First-principles data

r2SCAN + SOC run on RbTe6 in C2/c, r2SCAN structure, axes b < a < c (remark: without dispersion, so weakly bound layers or chains may lie too far apart) finished: product ρλ of resistivity and mean free path (constant mean free path, from the conductivity's mean over directions) = 40.7 ×10⁻¹⁶ Ω m²
DFT (PBEsol) run on purple gold (AuAl2), r²SCAN geometry finished: product ρλ of resistivity and mean free path (constant mean free path) = 10.1 ×10⁻¹⁶ Ω m²
LAK run on orthorhombic CuBi in Pmma, no. 51, r2SCAN-relaxed structure, b < a < c (remark: without dispersion, so weakly bound layers or chains may lie too far apart) finished: product ρλ of resistivity and mean free path (constant mean free path, along a) = 12.3 ×10⁻¹⁶ Ω m², product ρλ of resistivity and mean free path (constant mean free path, along b) = 16.4 ×10⁻¹⁶ Ω m², product ρλ of resistivity and mean free path (constant mean free path, along c) = 100 ×10⁻¹⁶ Ω m², product ρλ of resistivity and mean free path (constant mean free path, from the conductivity's mean over directions) = 19.6 ×10⁻¹⁶ Ω m²
LAK run on ZrSi2-type LuGe2, r2SCAN-optimized geometry with lattice parameters c < a < b finished: product ρλ of resistivity and mean free path (constant mean free path, along a) = 12.1 ×10⁻¹⁶ Ω m², product ρλ of resistivity and mean free path (constant mean free path, along b) = 22.8 ×10⁻¹⁶ Ω m², product ρλ of resistivity and mean free path (constant mean free path, along c) = 9.60 ×10⁻¹⁶ Ω m², product ρλ of resistivity and mean free path (constant mean free path, from the conductivity's mean over directions) = 13.0 ×10⁻¹⁶ Ω m²